DFT results

compound & symmetry & system & method & average electron effective mass [mₑ] \\
\hline
W2S3Se & P3m1 & +3% uniaxial strain along [11-20], other dimensions held & GFN1-xTB (tight binding) & 0.56 \\